Computed values

## TiAu5 [Cmmm], at 20 GPa
HSEsol results
magnetic moment: 0.18 μ_B/atom

## LaTiO [P4/nmm]
HSE06 hybrid DFT results
average DOS within approximately ±0.2 eV of the Fermi level: 0.431 states/eV per atom
spin polarization near the Fermi level: -8.03 %
VRH shear modulus G: 62.20 GPa
isotropic Young's modulus in the Voigt–Reuss–Hill (VRH) scheme: 156.0 GPa
C$_{11}$: 173.3 GPa
C$_{12}$: 87.80 GPa

## CaLaZnNbO6 [P1]
HSE06 hybrid DFT results
computed energy band gap: 4.99 eV

## SrCaAgBi [No. 216]
HSE06 hybrid DFT results
computed energy band gap: 0.22 eV